Calculated properties

Crystal  System  Theory  Remark  Result
an isolated pair of neutral Na and Cu atoms  lowest electronic state found, head-on collision, by centre-of-mass energy  scalar-relativistic ωB97M-V  not checked against measurements  minimum approach distance at an energy of 1000 eV 0.4262 Å; minimum approach distance at an energy of 3000 eV 0.2813 Å
wurtzite aluminum nitride  H at an interstitial site complexed with H at an interstitial site, charge -1, spin 1/2, about C3v symmetry, nucleus: H with 3 Al at 2.00 to 2.01 Å, 3 N at 2.14 Å and 1 H at 2.22 Å, part of the defect and with the most spin  HSE06 hybrid DFT  this charge is never the stable one  ¹H Fermi contact coupling 1091 MHz; ¹H anisotropic hyperfine constant b (A∥ = a + 2b) 1.49 MHz; net spin within the atom's Voronoi cell 0.513 electrons; spin-up minus spin-down s occupation in the atom's PAW sphere 0.286 electrons; p-orbital spin population in the atom's PAW sphere 0.001 electrons
HNEt2 adsorbed on hydroxylated α-Al2O3(0001), with 15.3 bridging OH per nm²  coverage 0.73 per nm², intact  ωB97M-V//r²SCAN+rVV10  not checked against measurements  adsorption energy (negative if bound) -0.76 eV
CH3C(CH3)NH on the Al-terminated (110) surface of Al3Ta  -  optB88-vdW//rev-vdW-DF2  the same calculation in rev-vdW-DF2 missed its lab check  adsorption energy E_ads (negative = bound) -1.30 eV; formation energy relative to CH4(g), NH3(g) and H2(g) 1.78 eV
beta-silicon nitride  Rh at an interstitial site, net charge -1 e  r2SCAN meta-GGA  such values missed their lab check  initial-state N 1s core-level binding-energy shift relative to the perfect crystal (single atom 2.4 Å from the defect center, lower value of the 2 inequivalent sites at that distance) -0.15 eV; N 1s BE(defective) − BE(pristine), initial state only, single atom, higher-valued of 2 kinds of site at 2.4 Å from the defect centre 0.05 eV; initial-state N 1s core-level binding energy shift relative to the pristine crystal for an atom 2.5 Å from the defect center -0.07 eV; initial-state ΔE_B(N 1s) w.r.t. perfect crystal (avg. of 2 atoms at r = 2.9 Å from defect center, lower-valued of 2 site types at this r) -0.65 eV; average initial-state N 1s core-level shift (CLS, binding-energy scale) from pristine bulk for 2 atoms in the shell 2.9 Å from the defect center, higher in value of the shell's 2 environments -0.52 eV; mean initial-state N 1s binding energy shift of 2 atoms at 3.0 Å from the defect centre, relative to the pristine crystal -0.42 eV
amorphous phase of HfO2  reaction Hf-O + HBr → Hf-Br + H-O of one molecule with one Hf-O bond, single reaction site picked for a low TS: breaking bond 2.21 Å, first shell of attacked Hf 7 O, first shell of leaving O 3 Hf, angles to the bond at leaving atom 93° and 122°  rev-vdW-DF2 on r²SCAN+rVV10 geometries  the same calculation in r2SCAN+rVV10 missed its lab check on reaction energies; a learned potential made the glass; other bonds change too; the search is unsure in glasses with a metal; the molecule splits at another bond first; the attacked bond doesn't fully break  reaction energy ΔE referenced to the isolated molecule and the bare glass, negative if favorable 1.37 eV
interstitial H in amorphous In-Zn oxide (In:Zn = 1:3)  charge -1, with H bonded to Zn at 1.71 Å, Zn at 1.76 Å, and 2.65 Å from the nearest O  r2SCAN meta-GGA  a learned potential made the glass; this method's wavenumbers just missed their lab check  highest H vibrational frequency in the harmonic approximation 1311 cm⁻¹; QTAIM charge of H -0.45 e
4H-silicon carbide  C-site H, 4H polytype, H displaced from the quasi-cubic C site, q = +1, defect density 1e20 cm^-3, without phonon-carrier scattering  r²SCAN + T-matrix and Boltzmann transport  this method missed its lab check on dopants that give free carriers; the defect's scattering is probably a little low  mean phonon-defect scattering rate τ⁻¹ at a frequency of 2 THz 5.9 ns⁻¹; mean phonon-defect scattering rate τ⁻¹ at a frequency of 3 THz 96 ns⁻¹; mean phonon-defect scattering rate τ⁻¹ at a frequency of 4 THz 320 ns⁻¹; mean phonon-defect scattering rate τ⁻¹ at a frequency of 6 THz 100 ns⁻¹; mean phonon-defect scattering rate τ⁻¹ at a frequency of 8 THz 160 ns⁻¹; mean phonon-defect scattering rate τ⁻¹ at a frequency of 12 THz 120 ns⁻¹
4-atom Mo nanocluster on the (101) face of α-cristobalite SiO2 carrying 2.4 Me3SiO groups/nm² and 2.4 OH groups/nm²  lowest total energy among the structures sampled, no cluster-surface reaction  HSE06+D3(BJ)//r²SCAN+rVV10  the same calculation in r2SCAN+rVV10 missed its lab check; an atom lies within the surface; may include a change of the surface itself; rests on an intact structure that is metastable against reacting with the surface  binding energy per atom relative to isolated adatoms (positive = bound) 1.67 eV
CNC adsorbate on Co(0001)  -  optB88-vdW//rev-vdW-DF2  the same calculation in rev-vdW-DF2 missed its lab check  formation energy relative to CH4(g), NH3(g) and H2(g) 4.44 eV
unsupported ultrathin film of rutile-phase SnO2 (P42/mnm) consisting of 10 cation planes parallel to (101)  clean surface  one-shot HSE06 on r²SCAN+rVV10 orbitals and geometries  this method missed its lab check; the k-mesh can miss a band edge  depth of the bulk valence band maximum below the average of the two surface vacuum levels 8.66 eV
amorphous In-Ga-Zn-O (In:Ga:Zn = 2:1:2)  In atom (bonded to 6 O; 3.89 Å from the defect) at an O vacancy holding one H (charge -1; as H on metal; the missing O was bonded to 3 In; nearest metals In at 2.1 Å, In at 2.1 Å, In at 2.2 Å, Ga at 3.3 Å and In at 3.3 Å)  HSE06 on r²SCAN geometries  such values missed their lab check, which had only other elements; a learned potential made the glass; metals trap two of the electrons, and in HSE06 such forms are almost never as stable as charge +1  C_Q (e²qQ/h) of ¹¹⁵In 279 MHz